SiC (P63mc), V on Si's site at the stacking fault (4,1) on (0001), 4H polytype, Zhdanov numbers counted towards the Si face, charge +1
functional: PBEsol on rescaled r2SCAN geometries (VASP)
remark: not checked against measurements; uncertain by about 0.005 eV from the potential step across the fault
energy change on moving the guest from a bulk cubic site on its lower-energy side of the polar fault to the site nearest the fault plane (negative if bound): 0.060 eV
energy change on moving the guest from a bulk cubic site on its lower-energy side of the polar fault to the lowest-energy site near the fault (negative if bound): 0.001 eV